Simulation summary

Q: What does HSE06 give for Sr₁₀O₂₆P₆ [P3̄, No. 147]?
A: The calculated minimum direct band gap is 4.64 eV and the calculated Eg (with SOC) is 4.62 eV.

Task: estimate the HSE06 result for the magnesium gallium aluminum telluride Mg₃Ga₄Al₂Te₁₂ [P1, No. 1].
Answer: calculated minimum direct band gap 2.29 eV and calculated Eg (with SOC) 2.05 eV

Q: What does HSE06 give for the magnesium tin phosphide MgSnP₂ [Pna2₁, No. 33]?
A: The calculated minimum direct band gap is 2.21 eV, the calculated Eg (with SOC) is 2.20 eV, the volumetric mass density is 3.41 g cm⁻³ and the formation energy with respect to competing phases is -2 meV atom⁻¹.

Q: What does HSE06 give for the potassium beryllium arsenide KBeAs [P4/nmm, No. 129]?
A: The calculated minimum direct band gap is 1.73 eV and the calculated Eg (with SOC) is 1.58 eV.